oxygen vacancy (V_O) in amorphous indium gallium zinc oxide with In:Ga:Zn = 1:3:6 was studied in HSE (remark: a learned potential made the glass; probably too shallow; leaves out levels buried in the valence band; some of its traps are shallow in r2SCAN, and may ionise in a larger cell), where its standard deviation across sites of the occupied Kohn–Sham defect state energy, in the 0 charge state equals 0.43 eV.
oxygen vacancy (V_O) in amorphous indium gallium zinc oxide with In:Ga:Zn = 2:1:2 was studied in HISS (remark: a learned potential made the glass; leaves out levels buried in the valence band; some of its traps are shallow in r2SCAN, and may ionise in a larger cell), where its standard deviation across sites of the occupied Kohn–Sham defect state energy, in the 0 charge state equals 0.45 eV.
hydrogen interstitial in low-density a-InGaZnO<sub>4</sub> with a density of 5.24 g cm⁻³ was studied in HISS (remark: a learned potential made the glass; not checked against measurements; leaves out levels buried in the valence band; some of its traps are shallow in r2SCAN, and may ionise in a larger cell), where its standard deviation over sites of the filled Kohn-Sham defect level (charge -1, as a hydroxyl beside two trapped electrons) equals 0.54 eV.